Compound  Space group  Case  Theory  Remark  Lowest principal value of the elastic dipole (positive if it expands the crystal) (charge -2, Fermi level at the valence band top) [eV]  Middle principal value of the elastic dipole (positive if it expands the crystal) (charge -2, Fermi level at the valence band top) [eV]  Highest principal value of the elastic dipole (positive if it expands the crystal) (charge -2, Fermi level at the valence band top) [eV]
ordered Hf₀.₅Zr₀.₅O₂  Pc, no. 7  Y_Hf–La_Hf, alloy with ordered site occupancies, energetically preferred defect structure taken separately for each charge  DD-r2SCAN  the pair may not be bound; not checked against measurements  24.3  36.0  38.9